First-principles data

Formula & Space group & Functional & Remark & Mean free path of electrons at 300 K in r2SCAN [nm] \\
\hline
orthorhombic Au6Ag9KRb2 & Cmmm & phonons alone in r²SCAN, at 300 K & - & 14.8 \\
monoclinic Pd5B2 & C2/c & phonons alone in r²SCAN, at 300 K & - & 8.5 \\
trigonal K8CsBr & P3m1 & phonons alone in r²SCAN, at 300 K & relaxed again to a volume 8% larger than its try's & 39.8 \\
trigonal Ag9Ti4C3 & P-3m1 & phonons alone in r²SCAN, at 300 K & - & 18.6 \\
rhombohedral Ta3Ti & R3m & phonons alone in r²SCAN, at 300 K & - & 1.6 \\
Sc2ZrN2 & P-3m1 & phonons alone in r²SCAN, at 300 K & - & 9.8 \\
cubic Ti2Sc6N7 & Fm-3m & phonons alone in r²SCAN, at 300 K & - & 6.8 \\
Sc6ZrN7 & R-3 & phonons alone in r²SCAN, at 300 K & - & 20.6 \\
orthorhombic NiTiP & Pnma & phonons alone in r²SCAN, at 300 K & - & 2.6 \\
MgTi5N6 & C2/m & phonons alone in r²SCAN, at 300 K & - & 4.4 \\
tetragonal ordered Ta0.5Nb2.5Sn & P-4m2 & phonons alone in r²SCAN, at 300 K & - & 0.9 \\
rhombohedral Pt2SrSi & R-3m & phonons alone in r²SCAN, at 300 K & - & 8.0 \\
hexagonal Os2B & P63/mmc & phonons alone in r²SCAN, at 300 K & - & 12.2 \\
orthorhombic Au3Ag2Rb & Cmmm & phonons alone in r²SCAN, at 300 K & - & 16.2 \\
trigonal Ca2Na4N & P-3m1 & phonons alone in r²SCAN, at 300 K & - & 33.8 \\
monoclinic Zr2CO & C2/c & phonons alone in r²SCAN, at 300 K & - & 6.0 \\